crystal, space group, system, theory, remark, result
PbHfO3, I4/m, -, GGA-PBEsol, -, hole eff. mass (directional harmonic avg.) 1.110 m_e
Ga3AlSbPAs2, Pm, (001) in-plane biaxial strain of +1.5%, GGA-PBEsol, doubtful, hole eff. mass (directional harmonic avg.) 0.285 m_e
Al4P3As, R3m, -, WC, -, hole eff. mass (directional harmonic avg.) 0.382 m_e
Mg4SnSiO8, F-43m, "+3% biaxial strain in (001), no Poisson relaxation", PBE+D3(BJ), doubtful, hole eff. mass (directional harmonic avg.) 3.037 m_e
CrI2, P21, +4.5% biaxial strain in the (010) plane, SCAN, doubtful, hole eff. mass (directional harmonic avg.) 2.213 m_e
LaFeAl2O6, R32, with the lattice vectors of LaLuAl2O6, r²SCAN, -, hole eff. mass (directional harmonic avg.) 0.896 m_e; maximum spin magnetic moment on a single atom 4.060 Bohr magnetons
Sc2TaNbO8, C2, -, GGA-PBE, -, hole eff. mass (directional harmonic avg.) 2.333 m_e
SnZnO2, P4mm, -, LDA (VWN), doubtful, hole eff. mass (directional harmonic avg.) 1.042 m_e